Simulation summary

formula, space group, case, method, remark, result
Ag2AlBSe4, I-4, "(100) slab, 11.5 Å thick", GGA-PBEsol, -, surface energy per unit area 0.61 J/m²
Hf2Nb2CN3, P4/mmm, "Mo atom occupying a Hf lattice site (Mo_Hf) (next to 6 N), 1 out of 8", MS-B86bl, -, density of electronic states g(E) within roughly 0.4 eV on either side of the Fermi level 0.344 states/eV per atom
MnBi2Te4, P-1, -, r²SCAN, not the ground state, lattice constant a 4.354 Å; cell length b 7.488 Å; unit-cell edge length c 15.12 Å
NbSn5, Pmma, -, vdW-DF3-opt2, -, density of electronic states g(E) within roughly 0.4 eV on either side of the Fermi level 0.491 states/eV per atom
Ba2IrO3, Immm, "(010) surface, 6.0 Å film", SG4, -, density of electronic states g(E) within roughly 0.2 eV on either side of the Fermi level 0.694 states/eV per atom
HfAuIn, I4/mmm, "(110) slab, 9.5 Å thick", HSE, -, density of electronic states g(E) within roughly 0.2 eV on either side of the Fermi level 0.373 states/eV per atom
Co3Ni4Al7, Pm, "neutral Co-on-Ni antisite (site 1 of 4), 28-atom cell", LDA, -, net spin magnetic moment per cell 0.003 μB; max. atomic spin moment ms 0.002 μB
RbAgH2Br4, I222, "(010) slab, 8.1 Å thick", r²SCAN, -, electron affinity (EA) 2.48 eV
Ag2TeCl6, R-3, "nanosheet, 1 monolayer", r2SCAN+D3(BJ), doubtful, ionization energy 7.05 eV
Mn3Co5Ni2, P4/mmm, -, r²SCAN, not the ground state, magnetic moment per atom 1.99 μB/atom
LaOH, F-43m, "(110) surface, 6.0 Å film", r²SCAN, -, calculated band-gap energy 3.30 eV
Fe2TlSe2, I4/mmm, "(100) slab, 7.2 Å thick", GGA-PBEsol, -, surface energy per unit area 0.70 J/m²